Simulation summary

NbCrAl (Amm2) by r2SCAN -> Fermi-level DOS projected onto Nb 4d orbitals (per eV per Nb atom) 0.57, Fermi-level DOS projected onto Cr 3d orbitals (per eV per Cr atom) 0.58, Fermi-level DOS projected onto Al 3p orbitals (per eV per Al atom) 0.12
RbPdNp2S4 (Cmcm) by r2SCAN -> Fermi-level DOS projected onto Pd 4d orbitals (per eV per Pd atom) 0.44, Fermi-level DOS projected onto Np 6d orbitals (per eV per Np atom) 0.045, Fermi-level DOS projected onto Np 5f orbitals (per eV per Np atom) 0.34, Fermi-level DOS projected onto S 3p orbitals (per eV per S atom) 0.10